Calculated properties

Calculations on V<sub>3</sub>Ni<sub>9</sub>Cu<sub>2</sub> (Cmmm) with DFT-r2SCAN yield an enthalpy of formation of -0.2 eV per atom. Calculations on ordered Cs<sub>0.5</sub>Na<sub>0.5</sub>CaLu<sub>3</sub>O<sub>6</sub> (C2/m) with DFT-r2SCAN yield an enthalpy of formation of -3.4 eV per atom. With DFT-r2SCAN, we obtain for Ir<sub>2</sub>As<sub>3</sub>Te (P2<sub>1</sub>) an enthalpy of formation of -0.4 eV per atom. Calculations on Sc<sub>3</sub>HfN<sub>4</sub> (R-3m) with DFT-r2SCAN yield an enthalpy of formation of -2.2 eV per atom. With DFT-r2SCAN, we obtain for Ag<sub>14</sub>RhI<sub>3</sub>F<sub>12</sub> (C2/m) an enthalpy of formation of -0.9 eV per atom. With r²SCANh, we obtain for PtS (P42/mmc) an enthalpy of formation of -0.6 eV per atom. In the lab, it shows a formation enthalpy of -83.1 kJ/mol, or -0.431 eV/atom (cooperite (B17), 298 K). With r²SCAN+rVV10, we obtain for Nb7Co6Au8Sn7 (Amm2) an enthalpy of formation of -0.2 eV per atom. With DFT-r2SCAN, we obtain for RbBiO2 (C2/c) an enthalpy of formation of -1.5 eV per atom. Calculations on K<sub>2</sub>SnCl<sub>4</sub> (Cc) with r²SCAN+rVV10 yield an enthalpy of formation of -1.8 eV per atom. With r²SCAN+rVV10, we obtain for Sn<sub>2</sub>SiS<sub>4</sub> (P2<sub>1</sub>/c) an enthalpy of formation of -0.6 eV per atom. Calculations on Mg<sub>12</sub>Cd<sub>5</sub>Zn<sub>12</sub>GeSe<sub>30</sub> (Cm) with HSEsol yield an enthalpy of formation of -1.0 eV per atom. Calculations on ScNiB<sub>3</sub> (R-3m) with DFT-r2SCAN yield an enthalpy of formation of -0.6 eV per atom. Calculations on RbNa2Al4Hf6N13 (P-3m1) with r²SCAN+rVV10 yield an enthalpy of formation of -1.6 eV per atom. With DFT-r2SCAN, we obtain for PrGa<sub>2</sub>Al<sub>2</sub> (I4/mmm) an enthalpy of formation of -0.5 eV per atom. With r²SCANh, we obtain for ZnH(OH) (P3m1) an enthalpy of formation of -0.7 eV per atom. With r²SCAN+rVV10, we obtain for Ta7HgTeSe (P4/nmm) an enthalpy of formation of -0.2 eV per atom. With DFT-r2SCAN, we obtain for AgCu3Cl4 (I-42m) an enthalpy of formation of -0.6 eV per atom. Calculations on ScAlGe<sub>3</sub>O<sub>9</sub> (P-1) with DFT-r2SCAN yield an enthalpy of formation of -2.4 eV per atom. Calculations on LiB<sub>6</sub>C (Amm2) with r²SCAN+rVV10 yield an enthalpy of formation of -0.3 eV per atom. With DFT-r2SCAN, we obtain for ordered HfGa<sub>0.5</sub>Al<sub>0.5</sub> (I4<sub>1</sub>md) an enthalpy of formation of -0.5 eV per atom. Calculations on V<sub>2</sub>Pd<sub>2</sub>N (R-3m) with DFT-r2SCAN yield an enthalpy of formation of -0.7 eV per atom. Calculations on Zn2AlAsSe2 (Imm2) with DFT-r2SCAN yield an enthalpy of formation of -0.8 eV per atom. With B3LYP, we obtain for Cd<sub>11</sub>Zn<sub>12</sub>BeO<sub>24</sub> (R3) an enthalpy of formation of -1.4 eV per atom. Calculations on ThNF (R-3m) with r²SCAN+rVV10 yield an enthalpy of formation of -3.2 eV per atom. With HSEsol, we obtain for Mg<sub>4</sub>Zn<sub>2</sub>As<sub>3</sub>N<sub>9</sub> (Cmc2<sub>1</sub>) an enthalpy of formation of -0.5 eV per atom. With DFT-r2SCAN, we obtain for La3GeSe2 (Immm) an enthalpy of formation of -1.9 eV per atom. With r²SCAN+rVV10, we obtain for ScGeTe<sub>3</sub> (P2<sub>1</sub>/m) an enthalpy of formation of -0.7 eV per atom. With DFT-r2SCAN, we obtain for Zr8Pb5C6 (R3m) an enthalpy of formation of -0.8 eV per atom. Calculations on La<sub>8</sub>Ti<sub>7</sub>TcSb<sub>8</sub>O<sub>48</sub> (P312) with DFT-r2SCAN yield an enthalpy of formation of -2.8 eV per atom. Calculations on NiBe<sub>3</sub> (Pm-3m) with DFT-r2SCAN yield an enthalpy of formation of -0.3 eV per atom. With DFT-r2SCAN, we obtain for CoNi3Pt2 (C2/m) an enthalpy of formation of -0.1 eV per atom. With r²SCAN+U, we obtain for Sr3Cu2Mo4O16 (P-1) an enthalpy of formation of -2.3 eV per atom.